First-principles data

* Sr4Ag5Zn2 in P2/m: r2SCAN meta-GGA average Bader charge of Sr 1.34 e, average Bader charge of Ag -0.86 e, average Bader charge of Zn -0.53 e
* Cs3H2I3 in P-1: r2SCAN+rVV10 shifted to the HSE06 gap refractive index n (λ → ∞) 1.77, ε<sub>∞</sub> 3.14, refractive index at 589 nm 1.81, Δn(λ → ∞) 0.032, birefringence at a wavelength of 589 nm 0.035, V-number 26
* InTaO<sub>4</sub> in C2/m: r2SCAN meta-GGA electric field gradient V<sub>zz</sub> at In 5.02 ×10²¹ V/m², In-site field-gradient asymmetry parameter 0.81, unsigned quadrupole coupling constant (QCC) of In 93.8 MHz, highest-frequency In NQR line 14.8 MHz, electric field gradient V<sub>zz</sub> at Ta 4.26 ×10²¹ V/m², Ta-site field-gradient asymmetry parameter 0.68
* ScNbAs2 in R3m: r2SCAN meta-GGA volume-specific absorption cross-section σ<sub>abs</sub>/V of a small sphere in H₂O (400–700 nm) 11 μm²/μm³, volume-specific absorption cross-section σ<sub>abs</sub>/V of a small sphere in H₂O (700–1350 nm) 3.3 μm²/μm³
* Rb2ThI4Cl2 in C2/m: r2SCAN+rVV10 average volume of rubidium atoms by Bader partitioning 31.1 Å³, average volume of thorium atoms by Bader partitioning 21.8 Å³, average volume of iodine atoms by Bader partitioning 52.1 Å³, average volume of chlorine atoms by Bader partitioning 34.9 Å³
* CuCdCr<sub>4</sub>Se<sub>8</sub> in F-43m: r2SCAN meta-GGA average volume of copper atoms by Bader partitioning 15.8 Å³, average volume of cadmium atoms by Bader partitioning 20.7 Å³, average volume of chromium atoms by Bader partitioning 10.8 Å³, average volume of selenium atoms by Bader partitioning 27.3 Å³
* KPuV<sub>2</sub>O<sub>8</sub> in C2/m: r2SCAN+U depth of the opposite-spin VBM below the overall VBM 0.41 eV, energy separation between the spin-up and spin-down conduction band minima 0.58 eV
* KTiIO6 in P312: r2SCAN meta-GGA first-neighbor distance r(I–O) 1.89 Å, first-neighbor distance r(Ti–O) 1.97 Å, first-neighbor distance r(K–O) 2.75 Å
* RbAuSe in Cmcm: r2SCAN+rVV10 E<sub>hull</sub> 0.0 meV per atom, cohesive energy per atom 3.26 eV atom⁻¹, calculated density 6.40 g/cm^3, DFT+SOC formation energy -0.800 eV atom⁻¹
* InGa<sub>2</sub>PaCl<sub>8</sub> in P2/m: HSE06 hybrid DFT calculated bandgap 2.16 eV
* BaCa<sub>6</sub>V<sub>4</sub>O<sub>17</sub> in R-3m: r2SCAN meta-GGA average volume of barium atoms by Bader partitioning 25.5 Å³, average volume of calcium atoms by Bader partitioning 11.9 Å³, average volume of vanadium atoms by Bader partitioning 7.4 Å³, average volume of oxygen atoms by Bader partitioning 15.9 Å³
* K<sub>2</sub>Na<sub>2</sub>IO<sub>6</sub> in C2/m: r2SCAN meta-GGA unsigned quadrupole coupling constant (QCC) of Na 3.69 MHz, highest-frequency Na NQR line 1.85 MHz, electric field gradient V<sub>zz</sub> at I -7.74 ×10²¹ V/m², I-site field-gradient asymmetry parameter 0.10, unsigned quadrupole coupling constant (QCC) of I 129 MHz, highest-frequency I NQR line 38.6 MHz
* FeRu<sub>4</sub>Zn<sub>2</sub>Ge in P4/mmm: r2SCAN meta-GGA electric field gradient V<sub>zz</sub> at Fe 0.46 ×10²¹ V/m², Fe-site field-gradient asymmetry parameter 0.64, electric field gradient V<sub>zz</sub> at Ru 1.58 ×10²¹ V/m², Ru-site field-gradient asymmetry parameter 0.33, unsigned quadrupole coupling constant (QCC) of Ru 17.5 MHz, highest-frequency Ru NQR line 5.15 MHz
* Nb<sub>2</sub>NiPt<sub>9</sub> in P4/mmm: r2SCAN meta-GGA calculated SOC-corrected band gap 0.00 eV
* K<sub>2</sub>GdF<sub>5</sub> in Pnma: r2SCAN meta-GGA magnetic moment 0.00 Bohr magnetons per atom
* MgNiAu2O6 in C2/c: r2SCAN+U elastic modulus c<sub>44</sub> 68.9 GPa, elastic modulus c<sub>55</sub> 80.8 GPa, elastic modulus c<sub>66</sub> 66.9 GPa, elastic modulus c<sub>15</sub> 0.4 GPa, elastic modulus c<sub>25</sub> 13.3 GPa, elastic modulus c<sub>35</sub> 5.3 GPa
* Zr6FeZn5 in Immm: r2SCAN meta-GGA (remark: metallic, and in good metals electrons carry most of the heat) Pugh's ductility index (B/G) 2.56, P-wave velocity V<sub>P</sub> 4.89 km s⁻¹, transverse elastic wave velocity v<sub>t</sub> 2.48 km s⁻¹, average acoustic velocity 2.78 km s⁻¹, T<sub>Debye</sub> 315 K, minimum lattice thermal conductivity κ<sub>min</sub> 0.79 W/m-K
* Li<sub>4</sub>CoO<sub>4</sub> in P-1: HSE06 hybrid DFT maximum absolute site-projected moment within Co spheres 3.07 μ_B, maximum absolute site-projected moment within O spheres 0.39 μ_B
* La<sub>6</sub>Pt<sub>2</sub>In in C2/m: r2SCAN meta-GGA occupation n_5s per In atom 1.2, occupied In 5s band centre relative to E<sub>F</sub> -5.25 eV, occupation n_5p per In atom 2.2, occupied In 5p band centre relative to E<sub>F</sub> -1.22 eV
* BaFe<sub>2</sub>AsN<sub>2</sub> in P2<sub>1</sub>/m: r2SCAN meta-GGA first-neighbor distance r(Fe–N) 1.75 Å, first-neighbor distance r(Fe–As) 2.40 Å, first-neighbor distance r(Ba–N) 2.79 Å
* Li<sub>4</sub>Ba<sub>3</sub>As<sub>4</sub> in Immm: r2SCAN meta-GGA average volume of lithium atoms by Bader partitioning 4.1 Å³, average volume of barium atoms by Bader partitioning 27.7 Å³, average volume of arsenic atoms by Bader partitioning 42.1 Å³
* Fe<sub>5</sub>Pt in P4/mmm: r2SCAN meta-GGA total DOS at the Fermi energy calculated with SOC 0.58 per eV per atom, SOC-corrected cohesive energy 4.82 eV atom⁻¹
* HfAgIn in Pmmn: r2SCAN meta-GGA (ρλ)_max (worst transport axis) 19.5 ×10⁻¹⁶ Ω m²
* Mg<sub>2</sub>Al<sub>3</sub>VS<sub>8</sub> in R-3m: r2SCAN meta-GGA elastic modulus c<sub>11</sub> 149 GPa, elastic modulus c<sub>12</sub> 60.0 GPa, elastic modulus c<sub>13</sub> 50.6 GPa, elastic modulus c<sub>33</sub> 161 GPa, elastic modulus c<sub>44</sub> 28.2 GPa, elastic modulus c<sub>14</sub> 15.8 GPa
* TaNbSn in I4mm: r2SCAN meta-GGA reflectance trough wavelength 400 nm, reflectivity at the bottom of the spectral dip 48 %
* NpP<sub>2</sub>BrO<sub>8</sub> in P-1: r2SCAN meta-GGA E<sub>hull</sub> 67 meV per atom, cohesive energy per atom 5.21 eV atom⁻¹, calculated density 4.23 g/cm^3, DFT+SOC formation energy -2.292 eV atom⁻¹
* YSbO<sub>2</sub>S in P2<sub>1</sub>/m: r2SCAN meta-GGA r2SCAN gap without SOC 2.29 eV
* Sc2Zr in Cmcm: r2SCAN meta-GGA Re ε<sub>r</sub> at 633 nm wavelength -1.1, imaginary permittivity ε″ at 633 nm 24
* beta1-Mg<sub>3</sub>In: r2SCAN meta-GGA color coordinate L* 93, color coordinate a* -1, CIELAB b* (+ yellow, − blue) -1, chroma C* 1
* Nb<sub>5</sub>Te<sub>8</sub> in C2/m: r2SCAN+rVV10 first-neighbor distance r(Nb–Te) 2.73 Å
* Li<sub>2</sub>Ta<sub>2</sub>O<sub>3</sub>F<sub>6</sub> in P3<sub>1</sub>21: r2SCAN meta-GGA Pugh's ductility index (B/G) 2.71, P-wave velocity V<sub>P</sub> 3.89 km s⁻¹, transverse elastic wave velocity v<sub>t</sub> 1.94 km s⁻¹, average acoustic velocity 2.17 km s⁻¹, T<sub>Debye</sub> 265 K, minimum lattice thermal conductivity κ<sub>min</sub> 0.72 W/m-K
* GaVO<sub>4</sub> in Cmcm: r2SCAN shifted to the HSE06 gap direct optical absorption onset E<sub>onset</sub> at 1 μm⁻¹ 4.86 eV, calculated optical absorption onset relative to E<sub>g</sub> 0.10 eV, direct optical absorption onset E<sub>onset</sub> at 10 μm⁻¹ 5.15 eV, optical absorption coefficient for vertical transitions at a wavelength of 589 nm 0.00 per μm, photovoltaic efficiency limit of a 0.5 μm film from direct optical transitions 0.0 %